| Crystal | Space group | System | Method | Remark | Result |
|---|---|---|---|---|---|
| IrSi | Pnma | Y on Si's site, rich limits set by the pure elements or spontaneous vacancies, ignoring other compounds | r2SCAN | not checked against measurements | dissolution energy of Y from bulk Y (Ir-rich) 0.24 eV; dissolution energy of Y from bulk Y (Si-rich) 1.71 eV |
| luzonite-type Ga₀.₇₅Al₀.₂₅As | - | Rh_Ga, alloy with an ordered atomic arrangement | HSE06 | less sure for a partly filled d or f shell | (+/0) level relative to the valence band maximum 0.40 eV; (+/0) level's depth below the conduction band minimum 1.27 eV; (0/-) level relative to the valence band maximum 0.77 eV; (0/-) level's depth below the conduction band minimum 0.90 eV |
| Y- and Mo-codoped o-HfO₂ (Pca2₁), Y at 6.25% and Mo at 3.12% of the cation sublattice | - | σ = 0, Hf₂₉Y₂MoO₆₄ SQS (one configuration), homogeneous P reversal through P4_2/nmc | r2SCAN+rVV10 | - | transition-state cell volume normalised by the number of cation sites 33.59 Å³; calculated band gap (at the transition state) 2.48 eV |
| third intermediate in the aqueous cleavage of the Ge-N bond of GeF3-NHGe(OH)3 (a cluster model of the oxidised surface of a nitride of Ge) by F⁻ | - | 3 further explicit waters, etchant at 1 mol/L, associative path; at this point: adduct | ωB97M-V/SMD//B3LYP-D4 | - | Wiberg bond index of the Ge–N bond to the leaving group 0.46; intrinsic atomic orbital (IAO) charge on the Ge center 1.81 e; IAO charge on the leaving N -0.89 e; Wiberg bond index (WBI) for the new Ge-O bond 0.58 |
| the reaction Cu(P(CH3)3)(Cp)* → Cu(P(CH3)3)* + (Cp)* on Al-terminated θ-CuAl2(001) precovered with 6.6 CH3 per nm² | - | 1.83 nm² cell | rev-vdW-DF2 | this method missed its lab check on clean surfaces' barriers; the saddle has no imaginary mode on a rigid slab; the surface itself rearranges; the layer rearranges into a higher form than its reference, and a lower one may exist | TS energy vs. gas-phase reactant -0.11 eV |
| O vacancy with added Cl near the Al₂SiO₅/GaN(0001) interface | - | depth 0.8 Å in a-Al₂SiO₅ from interface 1 with the Ga face (0001) of GaN | HISS | one site in one model; shallow levels aren't counted | lowest-energy charge state over the entire GaN bandgap 1 e |
| O-covered Ir(111) (0.25 ML, fcc sites, 2×2) | - | F atom (bonded to Ta, and to Ir of the surface; one of 2 alike) of intact adsorbed TaF5, 0.98 nm⁻² coverage | r2SCAN on r2SCAN+rVV10 geometries | a bond of the surface opens | ground-state q_Bader(F) -0.68 e; Bader charge of F with the core hole (hole charge included) -0.03 e; Bader electrons gained by the adsorbate upon core-hole creation (overestimates the charge transfer) 0.40; full span of initial-state F 1s XPS shifts within the set of like atoms (highest − lowest) 0.06 eV |
| amorphous multicomponent oxide with In, Ga and Zn cations in a mole ratio of 1:4:1 | - | O atom (neighbours Ga at 1.89 Å (which has 4 O), Ga at 1.96 Å (4 O), Ga at 1.98 Å (4 O), Zn at 2.19 Å (4 O); 3.83 Å from the defect) at an O vacancy (charge +2; the missing O was bonded to 3 Ga; nearest metals Ga at 2.4 Å, Ga at 2.8 Å, Ga at 2.9 Å, Ga at 3.2 Å and Ga at 3.3 Å) | r2SCAN with a full core hole | such values missed their lab check; a learned potential made the glass; includes a lasting rearrangement of the glass | O K-edge absorption onset shift relative to the same atom without the defect 0.17 eV; O K-edge NEXAFS centroid shift referenced to the same atom without the defect -0.26 eV |
| gaseous TePh2⁺ | - | doublet, cation of: diphenyltellurium | ωB97X-D3(BJ) | - | ZPE correction 4.986 eV |
| ZnGaInO₄ | #10 | N_O-Sn_Ga pair, no cation disorder, O site with first shell of 2 Ga + 2 Zn at mean distance 2.03 Å, net spin moment 1 μB in charge state +3 and 0 μB in charge state +2 | r2SCAN | one charge is never the lowest (negative U); the pair isn't bound at some charges; one charge would lose its carrier to a band | ΔQ (+3/+2) 2.86 amu^½ Å; peak atomic displacement for the +3/+2 charge-state pair 0.22 Å |
| amorphous In-Ga-Zn oxide (In:Ga:Zn = 1:2:1) | - | O atom (bonded to 2 In and 1 Ga; 3.03 Å from the defect) at interstitial H (charge -1; as H on metal; nearest metals Ga at 1.6 Å, In at 2.1 Å, Zn at 2.9 Å, Zn at 3.4 Å and Zn at 3.4 Å) | r2SCAN | such values missed their lab check; a learned potential made the glass; usually not the lowest form at this charge; includes a lasting rearrangement of the glass | nuclear quadrupole coupling constant C_Q of ¹⁷O 6.22 MHz; EFG tensor asymmetry 0.11 |
| low-cristobalite SiO₂ (101) facet terminated by single silanols at 4.9/nm² | - | In atom (bonded to 2 C and Cl, and to O of the surface) of intact adsorbed InMe2Cl, 0.61 nm⁻² coverage | PBEsol ΔSCF on r2SCAN+rVV10 geometries | its lab check passed, but had no case like this; its calibration, in a metal, may not carry over | In 3d5/2 BE (vs. E_vac of the adsorbate-free surface, one-point calibration to experiment) 450.57 eV |
| initially bare GaAs(110), after adsorbing 3.0 H per nm² | - | reaction 1/2 H2(g) → H(surface), 1.35 nm² cell | r2SCAN+rVV10 | this method missed its lab check on metals | ΔEr averaged over coverage from 0 to this value -0.12 eV; mean ΔE_rxn from 1.5 nm⁻² up to this coverage -0.16 eV |
| monoclinic HfO2 | P21/c | Ba on Hf's site next to Ta on Hf's site, charge 0, spin 1/2, about C1 symmetry | r2SCAN on HSE06 geometries | this charge is never the stable one | combined contribution of all barium atoms to the net spin magnetisation 0.02 electrons; combined contribution of all hafnium atoms to the net spin magnetisation -0.03 electrons; combined contribution of all oxygen atoms to the net spin magnetisation 1.00 electrons; combined contribution of all tantalum atoms to the net spin magnetisation 0.00 electrons |
| N-on-O substitutional defect near the amorphous Al₂O₃/amorphous InGaZnO₄ heterointerface | - | in the amorphous InGaZnO₄, 0.6 Å away from interface 2 | HISS | one site in one model; includes a wider rearrangement of the stack; an unsure charge correction; its depth differs with its charge; the same calculation in HSE06 missed its lab check | defect level (+5/+1) above EV of a-InGaZnO₄ 2.15 eV |
| Ru | P63/mmc | cleavage through a sheet of Co on Ru sites in the (0001) plane, 7.9 Co per nm² or 1 per 2 primitive cells of the plane, neutral cell, cut between atomic planes 2.13 Å apart | r2SCAN | - | cohesive stress at a rigid separation of 0.25 Å 29.0 GPa; cohesive stress at a rigid separation of 0.45 Å 35.4 GPa; cohesive stress at a rigid separation of 0.57 Å 36.3 GPa; cohesive stress at a rigid separation of 0.65 Å 35.8 GPa; cohesive stress at a rigid separation of 0.9 Å 31.8 GPa; cohesive stress at a rigid separation of 1.4 Å 19.3 GPa |
| Ta2AlC | P63/mmc | Pt on Al's site | RPBE on r2SCAN geometries | not checked against measurements | defect formation energy of dissolved Pt, chemical potentials fixed by bulk Pt and bulk Al -0.36 eV |
| rock salt ZnO with Li on 8.33% of the cation sites and Y on 8.33% of the cation sites | - | stress-free, one quasi-random Zn40Li4Y4O48 cell | PBEsol | the same calculation in r2SCAN+rVV10 missed its lab check | total energy relative to the wurtzite structure 118.1 meV per formula unit |
| wurtzite AlN | - | Sc_Al-Zr_Al pair, charge 0, spin 1/2, about C1 symmetry, nucleus: Sc with 4 N at 2.05 to 2.10 Å, part of the defect, 3.02 Å from the atom with the most spin | HSE06 | transition-metal guests' couplings missed their lab check; the orbital term is left out, and may be large | a_iso(⁴⁵Sc) 14.5 MHz; anisotropic hyperfine constant b of ⁴⁵Sc (A∥ = a + 2b) 29.0 MHz |
| clean MgO(100) surface | - | etch step PF3(g) → F (on 2 Mg) + PF2 (on 2 Mg and 1 O), with the surface's Mg-O parted (PF3 breaking its P-F bond), 1.41 nm² supercell | r2SCAN+rVV10 | not checked against measurements; the path starts from an adduct; the product is barely a minimum; the saddle covers only a later part of the step; the saddle covers only part of the step; the saddle may be that of another motion | back-reaction barrier 0.00 eV |
| H₂S-covered zinc-blende ZnS(110) (one molecule per topmost Zn, degree of dissociation into SH and H equal to 1/3) | - | band of the S-H stretch of weakly hydrogen-bonded SH2 bonded to Zn (the 2nd highest in wavenumber of 3 such; one mode per cell) at the reacting site before the step S-H* + SiMe3(NMe2) → S-SiMe3* + HNMe2, 1.2 nm² supercell | r2SCAN+rVV10 | - | average interatomic distance in the bonds that stretch 1.364 Å; Cartesian IFC between the bonded atoms in the bond direction 20.9 eV/Å²; hydrogen-bonded H···S separation 2.41 Å |
| wurtzite AlN with Y on 8.33% of the cation sites, with the dopants filling adjacent basal planes in turn | - | stress-free, Al44Y4N48 cell, uniform polarization reversal through the layered hexagonal structure | PBEsol | - | half the switched polarization along c 127.9 μC/cm2 |
| amorphous Si2N2O with 1.7 NH2, 3.4 OH and 3.4 NH per nm² | - | etch step (*NH)(*O)Si(OH)2 + H2O(g) → (*O)Si(OH)3 + *NH2 (H2O breaking the Si-N back bond; once the site has reacted with 1 H2O), at the Si that starts bonded to O at 1.62, O at 1.63, O at 1.66 and N at 1.71 Å, whose 1.71 Å bond breaks, 1.18 nm² cell | transition-state theory on RPBE//r2SCAN+rVV10 | r2SCAN+rVV10 missed its lab check on barriers; its edge-sharing tetrahedra may be unusually reactive; one patch of a glass that a learned potential made; one site of one small amorphous model; the surface is metastable, as it has a lower form | log₁₀ of the barrier-crossing rate (s⁻¹ per free site) from the gas phase at 250 °C and 1 Torr -14.9; log₁₀ of the barrier-crossing rate (s⁻¹ per free site) from the gas phase at 600 °C and 1 Torr -8.1; decadic logarithm of the barrier-crossing rate constant in s⁻¹ from the adsorbed state at 25 °C -23.4; decadic logarithm of the barrier-crossing rate constant in s⁻¹ from the adsorbed state at 250 °C -8.1; decadic logarithm of the barrier-crossing rate constant in s⁻¹ from the adsorbed state at 600 °C 0.0 |
| tetragonal TiPbO₃ | - | Ni_Ti, best-case growth conditions for incorporation, μ_Ni = -1.31 eV and μ_Ti = -8.05 eV with the elemental standard states as zero | r2SCAN with HSE06 band edges | not checked against measurements | ΔEf(q = +1) with the Fermi energy at the VBM 1.95 eV; ΔEf(q = 0) with the Fermi energy at the VBM 2.10 eV; ΔEf(q = -1) with the Fermi energy at the VBM 2.35 eV; ΔEf(q = -2) with the Fermi energy at the VBM 3.03 eV; midgap formation energy -0.02 eV |